r2SCAN+rVV10//rev-vdW-DF2 gives the reaction cyclo[CH2CH2CHCHCH]* → CpH* + H* on Mo(111) (remark: not checked against measurements) a reaction energy with each species adsorbed separately of -0.35 eV. optB88-vdW//rev-vdW-DF2 predicts that *CH3NH2 → *CH2NH2 + *H over Ru(10-11) (remark: not checked against measurements) has a reaction energy with each species adsorbed separately of -0.23 eV.